GGA-PBE run on IrPtGe₂ (Pmc2₁), -1.2% (010) biaxial strain finished: DOS within ~0.2 eV of E_F = 0.162 states/eV per atom, strain-induced change in total energy = 4.286 meV/atom, average in-plane stress (tensile positive) = -3.443 GPa
GGA-PBE run on MoRu₃ (Pm3̄m) finished: DOS within ~0.2 eV of E_F = 0.943 states/eV per atom, mean magnitude of the group velocity on the Fermi surface = 4.870 10⁵ m/s, shear modulus (VRH average) = 160.7 GPa, Young's modulus E in the Hill approximation = 409.0 GPa, elastic stiffness c11 = 434.6 GPa, elastic stiffness c12 = 232.8 GPa
GGA-PBEsol run on orthorhombic ZnSiN₂ (Pna2₁), -2% [001] uniaxial strain finished: longest Zn–X distance (X = first-shell neighbor) = 2.041 Å, average strain perpendicular to the loading direction = 0.446 %
HSEsol run on Bi5SbTe9, sheet, +1% biaxial strain in its plane finished: VBM depth below vacuum = 5.69 eV